VBiS2Se2 (No. 6), ultrathin sheet, 2-layer slab
functional: PBE+D3(BJ)
average nearest-neighbor distance: 2.458 Å
thickness between the outermost atoms: 8.625 Å
average interlayer spacing: 5.534 Å

Co2B(101) surface (No. 140), 4.8 Å slab
functional: DFT (PBE)
average nearest-neighbor distance: 2.065 Å
slab thickness between the outermost nuclei: 3.551 Å
shortest interatomic distance: 2.046 Å

rock-salt GeTe(100) surface, 18.0 Å slab
functional: RPBE
remark: doubtful: the cells may differ in a second way, such as a distortion that only some of them made, so their differences needn't come from the stated change
ionisation energy: 4.21 eV

Pt2ZrSe3Te3, Se-site Sb (next to 2 Pt and 1 Zr) in a sheet, 16.7% Sb doping
functional: DFT (r2SCAN)
DOS near E_F (about ±0.4 eV): 0.213 states/eV per atom

Al2SeS (No. 160), ultrathin sheet, 3-layer slab
functional: r2SCAN+rVV10
EA: 4.12 eV

SnPbO2 (No. 129), ultrathin sheet, 1-layer
functional: DFT-LDA
remark: doubtful
EA: 3.25 eV

B11SiAs2 (No. 8), middle pair
functional: LAK
remark: doubtful: it includes the strain energy of another functional's geometry
pair interaction energy (negative = attractive): 1.015 eV

GaS (Pnnm)
functional: DFT (PBEsol)
highest Γ-point phonon frequency of the simulation cell: 385.3 cm^-1

W4MoC5 (Cm), neutral C vacancy (site 4 of 5), 30-atom cell
functional: DFT (r2SCAN)
average nearest-neighbor outward relaxation at the defect site: 0.023 Å
maximum host-atom displacement: 0.050 Å

In3P2As(100) surface (No. 44), 8.4 Å slab
functional: PBE0
ionisation energy: 5.88 eV

alpha-V2O5(010) surface (No. 59), 17.3 Å slab
functional: DFT (PBEsol)
ionisation energy: 6.63 eV

AlInAg2Se4 (No. 82)
functional: DFT (PBEsol)
V/N: 25.7 Å³/atom